Compound  Symmetry  Method  Result
TlAg2AlF6  R-3  r2SCAN  hole mass (in the ab plane) 11 m_e; hole mass (along c) 2.9 m_e
Rb4Ca3F10  I4/mmm  r2SCAN  hole mass (in the ab plane) 11 m_e
Th2N2Se  P63/mmc  r2SCAN  hole mass (in the ab plane) 0.66 m_e; hole mass (along c) 20 m_e
La2TeS2  Immm  r2SCAN+rVV10  hole mass (along b) 1.7 m_e; hole mass (along a) 3.5 m_e; hole mass (along c) 17 m_e
K2AgPaSe4  P2/m  r2SCAN+rVV10  hole mass (at 6° from a) 0.62 m_e; hole mass (along b) 1.0 m_e; hole mass (at 6° from the normal to the ab plane) 3.5 m_e
Al2(HPO3)3  P63/m  r2SCAN  hole mass (in the ab plane) 29 m_e; hole mass (along c) 3.4 m_e
InAsO4  Pnma  r2SCAN  hole mass (along c) 2.2 m_e; hole mass (along b) 3.4 m_e; hole mass (along a) 4.3 m_e
V4O7F5  P1  r2SCAN+U  hole mass (at 10° from b) 17 m_e
C15H17N3O5  P21  r2SCAN+rVV10  hole mass (at 5° from [101]) 3.3 m_e; hole mass (at 4° from [10−1]) 15 m_e; hole mass (along b) 18 m_e
Sr2Zn2O2TeSe  P3m1  r2SCAN  hole mass (in the ab plane) 0.44 m_e
NiRhF6  R-3  r2SCAN+U  hole mass (in the ab plane) 12 m_e; hole mass (along c) 11 m_e
CsFeIO6  P312  r2SCAN  hole mass (in the ab plane) 6.2 m_e